Computed values

YAuIn (P-62m, no. 189), relaxed using the r2SCAN functional / HSE06 hybrid DFT / average Fermi velocity: 6.91 ×10⁵ m/s
Nb5N6 (P6_3/mcm, no. 193), relaxed using the r2SCAN functional / DFT (PBEsol) / average Fermi velocity: 2.89 ×10⁵ m/s
Y2ReC2 (Pnma), r2SCAN structure, axes b < a < c / LAK / average Fermi velocity: 3.74 ×10⁵ m/s
LaRuSi (P4/nmm, no. 129), relaxed using the r2SCAN functional / DFT (PBEsol) / average Fermi velocity: 3.84 ×10⁵ m/s
SrAl2H2 (P-3m1, no. 164), relaxed using the r2SCAN functional / LAK (remark: its Fermi surface is small, so slight doping could change this greatly) / average Fermi velocity: 4.90 ×10⁵ m/s
Ti2Cu (I4/mmm), r2SCAN structure / LAK / average Fermi velocity: 4.76 ×10⁵ m/s
Nb3Ru5B2 (P4/mbm, no. 127), relaxed using the r2SCAN functional / LAK / average Fermi velocity: 4.94 ×10⁵ m/s
C15 Al2Y, relaxed using the r2SCAN functional / r2SCAN meta-GGA / average Fermi velocity: 4.96 ×10⁵ m/s
AlB2-type lutetium diboride (P6/mmm, no. 191), relaxed using the r2SCAN functional / HSE06 hybrid DFT / average Fermi velocity: 8.52 ×10⁵ m/s
Pd3Pb2Te2 (Pmmn), r2SCAN structure, axes a < c < b / r2SCAN meta-GGA / average Fermi velocity: 6.52 ×10⁵ m/s
SrRh6As4 (P-6m2, no. 187), relaxed using the r2SCAN functional / r2SCAN meta-GGA / average Fermi velocity: 3.63 ×10⁵ m/s
NbNi3 (Pmmn, no. 59), r2SCAN cell and atomic positions, with b > c > a / HSE06 hybrid DFT / average Fermi velocity: 4.83 ×10⁵ m/s
L12 Pt3Ag (Pm-3m), r2SCAN structure / DFT (PBEsol) / average Fermi velocity: 5.79 ×10⁵ m/s
MgCu2 (Fd-3m), r2SCAN structure / r2SCAN meta-GGA / average Fermi velocity: 9.71 ×10⁵ m/s
Pb2BiAuTe2S3 (Pmmn, no. 59), r2SCAN cell and atomic positions, with b > c > a / r2SCAN + SOC (remark: without dispersion, so weakly bound layers or chains may lie too far apart) / average Fermi velocity: 7.97 ×10⁵ m/s
Y2Ru3Ge5 (Ibam, no. 72), DFT-r2SCAN optimised structure, c0 < a0 < b0 / DFT (PBEsol) / average Fermi velocity: 3.35 ×10⁵ m/s
cubic CsAuCl3, relaxed using the r2SCAN functional / HSE06 hybrid DFT (remark: without dispersion, so weakly bound layers or chains may lie too far apart) / average Fermi velocity: 10.0 ×10⁵ m/s
YGe3 (Cmcm, no. 63), DFT-r2SCAN optimised structure, c0 < a0 < b0 / r2SCAN + SOC / average Fermi velocity: 9.07 ×10⁵ m/s
B20 PtAl (P2_13, no. 198), relaxed using the r2SCAN functional / DFT (PBEsol) / average Fermi velocity: 5.96 ×10⁵ m/s
LiPtGa2 (Fm-3m, no. 225), relaxed using the r2SCAN functional / LAK / average Fermi velocity: 11.6 ×10⁵ m/s
LiCaPb (P-6m2, no. 187), relaxed using the r2SCAN functional / r2SCAN + SOC / average Fermi velocity: 4.00 ×10⁵ m/s
BaIrP (P2_13, no. 198), relaxed using the r2SCAN functional / DFT (PBEsol) / average Fermi velocity: 4.08 ×10⁵ m/s
Re2P (Pnma, no. 62), r2SCAN-relaxed structure, b < a < c / r2SCAN meta-GGA / average Fermi velocity: 5.09 ×10⁵ m/s
LiIn (Fd-3m, no. 227), relaxed using the r2SCAN functional / HSE06 hybrid DFT (remark: the lattice has imaginary phonons at 295 K in one or more functionals) / average Fermi velocity: 7.93 ×10⁵ m/s